Computed values

We ran DFT-r2SCAN on an O atom (bonded to 1 In and 2 Ga; 2.66 Å from the defect) at an O vacancy (charge 0; the missing O was bonded to 3 Ga; nearest metals Ga at 1.5 Å, In at 2.2 Å, Ga at 2.8 Å, Ga at 2.9 Å and Ga at 3.4 Å) in amorphous indium gallium oxide with an atomic In:Ga ratio of 1:2 (remark: not checked against measurements; a learned potential made the glass; with the core hole its sign may differ) and found that its initial-state O 1s binding-energy shift (relative to its element's mean in the defect-free film) is 0.25 eV and its initial-state O 1s binding-energy shift (relative to the same atom without the defect) is -0.10 eV. When the Ga<sub>Zr</sub>-N<sub>O</sub> complex in baddeleyite (zirconia) (charge +1, spin 1/2, on the O site with 3 Zr at a mean 2.09 Å, about C1 symmetry, nucleus: Zr with 7 O at 2.02 to 2.37 Å, 3.29 Å from the atom with the most spin) is calculated with DFT-HSE06 (remark: this charge is never the stable one; the isotropic part is numerically unsure by about 3 MHz; the isotropic part lacks core polarization), the principal ⁹¹Zr hyperfine value (smallest in size) is -6.50 MHz, the principal ⁹¹Zr hyperfine value (middle in size) is -6.93 MHz and the principal ⁹¹Zr hyperfine value (largest in size) is -12.7 MHz. When the O<sub>N</sub>-O<sub>N</sub> complex in wurtzite aluminum nitride (space group P6<sub>3</sub>mc, hexagonal) (charge -1, spin 1/2, about C1 symmetry, nucleus: Al with 4 N at 1.85 to 1.90 Å, 5.32 Å from the atom with the most spin) is calculated with PBEsol on HSE06 geometries (remark: this charge is never the stable one), the quadrupole coupling eQVzz/h of ²⁷Al is -2.97 MHz and the net spin on the atom (in its Voronoi cell) is 0.010 electrons. We ran RPBE//rev-vdW-DF2 on (CH<sub>3</sub>)<sub>3</sub>CNH<sub>2</sub>* dissociation to (CH<sub>3</sub>)<sub>3</sub>CNH* + H* on CH<sub>2</sub>CHCHCH<sub>2</sub>/Mo(110) with 1.8 CH<sub>2</sub>CHCHCH<sub>2</sub> species/nm² (surface cell area 1.12 nm²) (remark: the layer has a lower arrangement that the search missed) and found that its activation barrier from the adsorbed reactant is 0.81 eV and its energy of the transition state less that on the clean surface, both relative to the gas is 0.28 eV.